Computed values

[hybrid DFT (HSE06)] SrIr2In2 (#139), (100) face, 6.7 Å film: calculated band gap = 0.0 eV
[DFT (r2SCAN)] Zr2NbPt9 (#123), neutral Nb-on-Pt antisite defect (site 2 of 4), 24-atom cell, from the pure elements: formation energy = 1.4 eV
[rSCAN] B5P2AsBi2 (P1) (remark: doubtful: it includes the strain energy of another functional's geometry): formation energy = 0.2 eV per atom
[hybrid DFT (HSE06)] Mg2ZnO3 (#40), neutral O vacancy (site 1 of 3), 24-atom cell, from the pure elements (remark: doubtful: it includes the strain energy of another functional's geometry): formation energy = 4.9 eV
[optPBE-vdW] Sr2InAu3Sn4 (#115): density of states within about 0.4 eV of the Fermi level = 0.327 states/eV per atom
[DFT (PBEsol)] Sc10In3Sb3 (#189), neutral In vacancy, 32-atom cell, from the pure elements: formation energy = 2.6 eV
[DFT (PBEsol)] WCr5 (C2/m), (110) surface, 11.0 Å film: work function = 4.2 eV
[hybrid DFT (HSE06)] ZrSiO4 (I41/amd), Be substituting for Si, 1 in 8 (remark: doubtful: the run may have ended in a false, metastable or unconverged electronic or spin state): calculated gap between filled and empty levels = 0.000 eV
[DFT (r2SCAN)] AuBiTe3 (#36): hole mass (harmonic mean over directions) = 0.382 m_e
[DFT (PBEsol)] RhPd4Ni4 (#139), (110) face, 11.2 Å film: surface energy = 1.9 J/m²
[DFT (r2SCAN)] TaMo (#12), (100) face, 4.0 Å film: surface energy = 3.1 J/m²
[MS-B86bl] ZrTiCoGe (Pmc21): density of states within about 0.4 eV of the Fermi level = 0.831 states/eV per atom
[vdW-DF-cx] InAuNiSn (C2/m), (010) surface, 6.2 Å film: work function = 4.3 eV
[DFT (r2SCAN)] RbHg2InTe4 (#23): formation energy = -0.5 eV per atom
[DFT (PBEsol)] KNaTeBr6 (#149), neutral interstitial Br, 27-atom cell, from the pure elements: formation energy = 0.5 eV
[OFR2] Y5InAl2 (Fmmm): density of states within about 0.4 eV of the Fermi level = 1.037 states/eV per atom
[PET-MAD-S 1.6 (machine-learned potential)] SrPdIn (#189) (remark: without LO-TO splitting): highest zone-center phonon = 152 cm⁻¹
[DFT (r2SCAN)] Bi2O2Te (#139): volume = 20 Å³ per atom
[HSEsol] NaAgF2 (#12), (100) face, 5.4 Å film: ionization energy = 6.8 eV
[BEEF-vdW] SrCo2Sb2 (#139), (101) face, 12.0 Å film: magnetic moment = 0.4 μB per atom
[DFT (r2SCAN)] CoPdNi2 (#160): density of states within about 0.2 eV of the Fermi level = 1.016 states/eV per atom, mean Fermi velocity = 3.375 10⁵ m/s, spin polarisation near the Fermi level = -68.50 %, largest spin moment on one atom = 2.070 μB
[r²SCAN+SOC] Ti4InSnC2 (P-6m2), (11-20) surface, 6.2 Å film (remark: doubtful: it includes the strain energy of another functional's geometry): surface energy = 2.2 J/m²
[MS0] PtNiCu2Al6 (#8), (010) face, 4.1 Å film: density of states within about 0.2 eV of the Fermi level = 0.492 states/eV per atom
[DFT (r2SCAN)] SrIr2Si2, (100)-oriented film, about 8 Å thick (on the ordered crystal's own axes), with Co for the outermost Ir: calculated band gap = 0.0 eV